First-principles data

Ru occupying Si sites at the coincidence-lattice interface of tetragonal MoSi2(110) against Ti-terminated TiN(111), 1 solute per 0.71 nm², 4:9 surface unit cell match, twist angle 0.1°, TiN strain 0.9% and 0.6% by r2SCAN (remark: not checked against measurements; an idealized interface, with no sites tried inside the TiN; may not be fully relaxed; the conductor would break within itself first) → bulk-to-free-surface segregation energy of a substitutional solute, bulk MoSi2 to MoSi2 fracture surface (negative ⇒ segregation favoured) -3.38 eV
substitutional S on an Si site at the coincidence interface between tetragonal MoSi2(110) and N-terminated hexagonal wurtzite AlN(000-1), 1 solute per 0.71 nm², 4:9 surface unit cell match, twist angle 0.1°, AlN strain -2.8% and -3.1% by r2SCAN (remark: not checked against measurements; an idealized interface, with no sites tried inside the AlN; the conductor would break within itself first; the fracture surfaces are metastable) → bulk-to-free-surface segregation energy of a substitutional solute, bulk MoSi2 to MoSi2 fracture surface (negative ⇒ segregation favoured) -3.59 eV